{"formula": "La4CuGe8", "sg": "Pmm2", "xc": "DFT-r2SCAN", "La 5d electron count per atom (filled states)": 2.2, "centroid of the occupied La 5d PDOS (E_F = 0) [eV]": -2.26, "La 4f electron count per atom (filled states)": 0.2, "centroid of the occupied La 4f PDOS (E_F = 0) [eV]": -1.53, "Cu 3d electron count per atom (filled states)": 9.6, "centroid of the occupied Cu 3d PDOS (E_F = 0) [eV]": -3.66}